First-principles data

gallium zinc oxide (amorphous, 2 Ga per 1 Zn), O atom (bonded to 2 Ga and 1 Zn; 2.99 Å from the defect) at an O vacancy (charge 0; the missing O was bonded to 2 Ga and 2 Zn; nearest metals Zn at 2.1 Å, Ga at 2.2 Å, Ga at 2.2 Å, Zn at 2.3 Å and Ga at 3.5 Å) by DFT-r2SCAN (remark: such values missed their lab check; a learned potential made the glass) => quadrupole coupling C_Q of ¹⁷O 4.39 MHz, field-gradient asymmetry η 0.47
amorphous In-Zn oxide (In:Zn = 1:5), O atom (bonded to 4 Zn; 3.59 Å from the defect) at an O vacancy holding one H (charge +1; as H on metal; the missing O was bonded to 1 In and 3 Zn; nearest metals Zn at 2.0 Å, Zn at 2.2 Å, In at 2.6 Å, Zn at 2.7 Å and Zn at 3.2 Å) by DFT-r2SCAN (remark: such values missed their lab check; a learned potential made the glass; the sign means little, as η is near 1) => quadrupole coupling C_Q of ¹⁷O -1.43 MHz, field-gradient asymmetry η 0.96
amorphous In-Ga-Zn oxide (In:Ga:Zn = 2:3:1), O atom (bonded to 1 In and 2 Ga; to 1 In, 1 Ga and 1 Zn without the defect; 3.20 Å from the defect) at interstitial H (charge +1; as a hydroxyl; nearest metals Ga at 2.5 Å, In at 2.6 Å, Zn at 2.7 Å, In at 2.8 Å and Ga at 2.8 Å) by LAK on r2SCAN geometries (remark: such values missed their lab check; a learned potential made the glass) => quadrupole coupling C_Q of ¹⁷O 3.42 MHz
amorphous Ga-Zn oxide (Ga:Zn = 1:5), O atom (bonded to 4 Zn; 3.51 Å from the defect) at interstitial H (charge -1; as a hydroxyl; nearest metals Ga at 2.2 Å, Ga at 2.5 Å, Zn at 2.6 Å, Zn at 2.6 Å and Zn at 2.9 Å) by LAK on r2SCAN geometries (remark: such values missed their lab check; a learned potential made the glass; it may ionize in a larger cell; metals trap two of the electrons, and in HSE06 such forms are almost never as stable as charge +1) => quadrupole coupling C_Q of ¹⁷O -2.89 MHz
amorphous In-Ga-Zn oxide (In:Ga:Zn = 5:1:6), O atom (bonded to 1 In and 2 Zn at 1.94 to 2.12 Å), defect-free, quenched sample 7 by DFT-r2SCAN (remark: such values missed their lab check; a learned potential made the glass; the sign means little, as η is near 1) => quadrupole coupling C_Q of ¹⁷O 3.68 MHz, field-gradient asymmetry η 0.91
gallium zinc oxide (amorphous, 1 Ga per 1 Zn), O atom (bonded to 2 Ga and 1 Zn at 1.83 to 2.03 Å) (the higher in coupling of 2 such), defect-free, melt-quenched sample 6 by HSE06 on r2SCAN geometries (remark: such values missed their lab check; a learned potential made the glass) => quadrupole coupling C_Q of ¹⁷O 5.31 MHz
amorphous 4:1:1 indium-gallium-zinc oxide, O atom (bonded to 4 In; 3.01 Å from the defect) (the lower in coupling of 2 such) at an O vacancy with one H 2.9 Å away (charge -1; as H on metal; the missing O was bonded to 3 In and 1 Zn; the metals nearest to the vacant site are In at 1.9 Å, In at 2.1 Å, Zn at 2.2 Å, In at 2.2 Å and In at 3.6 Å) by LAK on r2SCAN geometries (remark: such values missed their lab check; a learned potential made the glass; it may ionize in a larger cell; metals trap two of the electrons, and in HSE06 such forms are almost never as stable as charge +1) => quadrupole coupling C_Q of ¹⁷O 1.51 MHz
InGaZnO4 in the amorphous state, O atom (bonded to 2 In and 1 Ga; 3.48 Å from the defect) at an O vacancy with one H 4.1 Å away (charge -1; as H on metal; the missing O was bonded to 2 Ga and 1 Zn; the metals nearest to the vacant site are In at 2.0 Å, In at 2.1 Å, In at 2.4 Å, Ga at 2.8 Å and Ga at 3.5 Å) by DFT-r2SCAN (remark: such values missed their lab check; a learned potential made the glass; it may ionize in a larger cell; metals trap two of the electrons, and in HSE06 such forms are almost never as stable as charge +1) => quadrupole coupling C_Q of ¹⁷O 4.98 MHz, field-gradient asymmetry η 0.10
indium zinc oxide (amorphous, 5 In per 1 Zn), O atom (bonded to 3 In; 3.59 Å from the defect) at interstitial H (charge -1; as a hydroxyl; nearest metals In at 2.4 Å, In at 2.7 Å, In at 2.8 Å, In at 2.8 Å and Zn at 3.2 Å) by LAK on r2SCAN geometries (remark: such values missed their lab check; a learned potential made the glass; it may ionize in a larger cell; metals trap two of the electrons, and in HSE06 such forms are almost never as stable as charge +1; includes a lasting rearrangement of the glass) => quadrupole coupling C_Q of ¹⁷O 4.47 MHz
amorphous In-Ga-Zn oxide (In:Ga:Zn = 1:4:1), O atom (bonded to 1 Ga and 3 Zn at 1.85 to 2.05 Å), defect-free, quenched sample 4 by DFT-r2SCAN (remark: such values missed their lab check; a learned potential made the glass; the sign means little, as η is near 1) => quadrupole coupling C_Q of ¹⁷O -2.67 MHz, field-gradient asymmetry η 1
indium zinc oxide (amorphous, 2 In per 1 Zn), O atom (bonded to 2 In and 2 Zn; 3.28 Å from the defect) at an O vacancy holding one H (charge +1; as H on metal; the missing O was bonded to 1 In and 2 Zn; nearest metals Zn at 1.9 Å, In at 1.9 Å, Zn at 2.4 Å, In at 3.4 Å and In at 3.5 Å) by HSE06 on r2SCAN geometries (remark: such values missed their lab check; a learned potential made the glass) => quadrupole coupling C_Q of ¹⁷O 5.84 MHz
amorphous 3:1:1 indium-gallium-zinc oxide, O atom (bonded to 3 In at 2.02 to 2.11 Å), defect-free, melt-quenched sample 7 by HSE06 on r2SCAN geometries (remark: such values missed their lab check; a learned potential made the glass) => quadrupole coupling C_Q of ¹⁷O 5.32 MHz
gallium zinc oxide (amorphous, 5 Ga per 1 Zn), O atom (bonded to 3 Ga; 2.67 Å from the defect) at interstitial H (charge -1; as H on metal; nearest metals Ga at 1.6 Å, Ga at 2.7 Å, Ga at 3.2 Å, Ga at 3.2 Å and Zn at 3.4 Å) by LAK on r2SCAN geometries (remark: such values missed their lab check; a learned potential made the glass; usually not the lowest form at this charge; includes a lasting rearrangement of the glass) => quadrupole coupling C_Q of ¹⁷O 4.78 MHz
indium zinc oxide (amorphous, 1 In per 2 Zn), O atom (bonded to 2 In and 2 Zn; 3.66 Å from the defect) at an O vacancy (charge +2; the missing O was bonded to 2 In and 2 Zn; nearest metals Zn at 1.9 Å, In at 1.9 Å, Zn at 2.0 Å, In at 2.5 Å and Zn at 3.0 Å) by LAK on r2SCAN geometries (remark: such values missed their lab check; a learned potential made the glass) => quadrupole coupling C_Q of ¹⁷O 1.25 MHz
indium gallium oxide (amorphous, 2 In per 1 Ga), O atom (bonded to 3 In and 1 Ga; 2.80 Å from the defect) at an O vacancy holding two H (charge +2; as one H on metal and a hydroxyl; the missing O was bonded to 2 In and 1 Ga; nearest metals Ga at 1.9 Å, In at 2.2 Å, In at 2.2 Å, In at 3.4 Å and In at 3.7 Å) by HSE06 on r2SCAN geometries (remark: such values missed their lab check; a learned potential made the glass) => quadrupole coupling C_Q of ¹⁷O -2.91 MHz
amorphous 2:1:1 indium-gallium-zinc oxide, O atom (bonded to 3 In; 2.80 Å from the defect) at an O vacancy holding two H (charge +2; as one H on metal and a hydroxyl; the missing O was bonded to 1 In, 2 Ga and 1 Zn; nearest metals Ga at 1.7 Å, Zn at 2.0 Å, In at 2.2 Å, Ga at 2.9 Å and In at 3.8 Å) by DFT-r2SCAN (remark: such values missed their lab check; a learned potential made the glass) => quadrupole coupling C_Q of ¹⁷O -3.35 MHz, field-gradient asymmetry η 0.74
indium gallium oxide (amorphous, 1 In per 2 Ga), O atom (bonded to 2 In and 1 Ga at 1.84 to 2.16 Å), defect-free, melt-quenched sample 7 by HSE06 on r2SCAN geometries (remark: such values missed their lab check; a learned potential made the glass) => quadrupole coupling C_Q of ¹⁷O 5.98 MHz
amorphous In-Ga oxide (In:Ga = 1:5), O atom (bonded to 3 Ga; 2.62 Å from the defect) at an O vacancy holding two H (charge 0; as two H on metals; the missing O was bonded to 3 Ga; nearest metals Ga at 1.9 Å, Ga at 1.9 Å, Ga at 2.1 Å, Ga at 3.1 Å and Ga at 3.6 Å) by LAK on r2SCAN geometries (remark: such values missed their lab check; a learned potential made the glass) => quadrupole coupling C_Q of ¹⁷O 5.00 MHz
amorphous In-Ga-Zn oxide (In:Ga:Zn = 5:1:3), O atom (bonded to 4 In; 3.09 Å from the defect) at an O vacancy holding one H (charge +1; as H on metal; the missing O was bonded to 2 In and 2 Zn; nearest metals In at 1.9 Å, Zn at 2.0 Å, Zn at 2.4 Å, In at 2.6 Å and Ga at 3.5 Å) by DFT-r2SCAN (remark: such values missed their lab check; a learned potential made the glass) => quadrupole coupling C_Q of ¹⁷O 2.06 MHz, field-gradient asymmetry η 0.65
amorphous In-Ga-Zn oxide (In:Ga:Zn = 10:1:1), O atom (bonded to 4 In; 3.00 Å from the defect) at an O vacancy holding one H (charge -1; as H on metal; the missing O was bonded to 3 In and 1 Ga; nearest metals In at 1.8 Å, Ga at 1.9 Å, In at 2.4 Å, In at 2.8 Å and In at 3.4 Å) by HSE06 on r2SCAN geometries (remark: such values missed their lab check; a learned potential made the glass; it may ionize in a larger cell; metals trap two of the electrons, and in HSE06 such forms are almost never as stable as charge +1) => quadrupole coupling C_Q of ¹⁷O 2.25 MHz
amorphous 1:2:1 indium-gallium-zinc oxide, O atom (bonded to 1 In, 1 Ga and 1 Zn; 2.64 Å from the defect) at an O vacancy holding one H (charge +1; as H on metal; the missing O was bonded to 1 In and 2 Ga; nearest metals Ga at 1.9 Å, In at 2.1 Å, Ga at 2.4 Å, Zn at 2.8 Å and In at 3.6 Å) by DFT-r2SCAN (remark: such values missed their lab check; a learned potential made the glass) => quadrupole coupling C_Q of ¹⁷O 2.55 MHz, field-gradient asymmetry η 0.86
amorphous 1:1:4 indium-gallium-zinc oxide, O atom (bonded to 1 In and 3 Zn; 3.31 Å from the defect) at an O vacancy (charge +2; the missing O was bonded to 1 In and 3 Zn; nearest metals Zn at 1.8 Å, Zn at 2.0 Å, Zn at 2.2 Å, In at 2.4 Å and Ga at 3.5 Å) by DFT-r2SCAN (remark: such values missed their lab check; a learned potential made the glass; the sign means little, as η is near 1) => quadrupole coupling C_Q of ¹⁷O -1.84 MHz, field-gradient asymmetry η 0.97
gallium zinc oxide (amorphous, 1 Ga per 2 Zn), O atom (bonded to 4 Zn at 1.90 to 1.98 Å), defect-free, melt-quenched sample 7 by HSE06 on r2SCAN geometries (remark: such values missed their lab check; a learned potential made the glass) => quadrupole coupling C_Q of ¹⁷O 1.88 MHz
amorphous 1:3:6 indium-gallium-zinc oxide, O atom (bonded to 1 Ga and 2 Zn; to 1 Ga and 3 Zn without the defect; 2.49 Å from the defect) at an O vacancy (charge +2; the missing O was bonded to 1 In, 1 Ga and 2 Zn; nearest metals Ga at 2.2 Å, Zn at 2.2 Å, Zn at 2.3 Å, In at 2.5 Å and Zn at 2.9 Å) by LAK on r2SCAN geometries (remark: such values missed their lab check; a learned potential made the glass) => quadrupole coupling C_Q of ¹⁷O 3.83 MHz
Ga2O3 in the amorphous state, O atom (bonded to 3 Ga; 2.84 Å from the defect) at interstitial H (charge -1; as a hydroxyl; nearest metals Ga at 2.4 Å, Ga at 2.5 Å, Ga at 2.7 Å, Ga at 2.9 Å and Ga at 3.2 Å) by LAK on r2SCAN geometries (remark: such values missed their lab check; a learned potential made the glass; metals trap two of the electrons; includes a lasting rearrangement of the glass) => quadrupole coupling C_Q of ¹⁷O 6.30 MHz
amorphous In-Ga-Zn oxide (In:Ga:Zn = 3:2:1), O atom (bonded to 2 In and 2 Zn; to 2 In, 1 Ga and 2 Zn without the defect; 3.25 Å from the defect) at interstitial H (charge -1; as H on metal; nearest metals Zn at 1.8 Å, In at 1.8 Å, In at 2.7 Å, Zn at 3.3 Å and Zn at 3.3 Å) by DFT-r2SCAN (remark: such values missed their lab check; a learned potential made the glass; usually not the lowest form at this charge) => quadrupole coupling C_Q of ¹⁷O 1.63 MHz, field-gradient asymmetry η 0.83
indium gallium oxide (amorphous, 1 In per 1 Ga), O atom (of a hydroxyl; neighbours Ga at 1.87 Å (which has 4 O), Ga at 1.94 Å (5 O); H at 0.997 Å; 1.0 Å from the defect) at an O vacancy holding two H (charge +2; as one H on metal and a hydroxyl; the missing O was bonded to 3 Ga; nearest metals Ga at 1.9 Å, Ga at 2.0 Å, Ga at 2.4 Å, In at 3.3 Å and Ga at 3.3 Å) by LAK on r2SCAN geometries (remark: such values missed their lab check; a learned potential made the glass; the sign means little, as η is near 1) => quadrupole coupling C_Q of ¹⁷O 6.22 MHz, field-gradient asymmetry η 0.98
amorphous In-Zn oxide (In:Zn = 1:1), O atom (neighbours Zn at 1.93 Å (which has 3 O), In at 2.19 Å (6 O), In at 2.20 Å (6 O), In at 2.32 Å (5 O); 2.56 Å from the defect) at an O vacancy (charge +2; the missing O was bonded to 2 In and 2 Zn; nearest metals Zn at 2.4 Å, In at 2.5 Å, Zn at 2.7 Å, In at 2.8 Å and Zn at 2.9 Å) by DFT-r2SCAN (remark: such values missed their lab check; a learned potential made the glass) => quadrupole coupling C_Q of ¹⁷O 2.42 MHz, field-gradient asymmetry η 0.41
In2O3 in the amorphous state, O atom (bonded to 4 In at 2.10 to 2.26 Å), defect-free, melt-quenched sample 5 by HSE06 on r2SCAN geometries (remark: such values missed their lab check; a learned potential made the glass) => quadrupole coupling C_Q of ¹⁷O -1.29 MHz
amorphous 1:3:2 indium-gallium-zinc oxide, O atom (bonded to 1 In, 1 Ga and 1 Zn; 2.97 Å from the defect) at an O vacancy holding one H (charge -1; as H on metal; the missing O was bonded to 2 In, 1 Ga and 1 Zn; nearest metals Ga at 2.1 Å, In at 2.2 Å, Zn at 2.2 Å, In at 2.4 Å and Zn at 3.2 Å) by LAK on r2SCAN geometries (remark: such values missed their lab check; a learned potential made the glass; it may ionize in a larger cell; metals trap two of the electrons, and in HSE06 such forms are almost never as stable as charge +1) => quadrupole coupling C_Q of ¹⁷O 4.34 MHz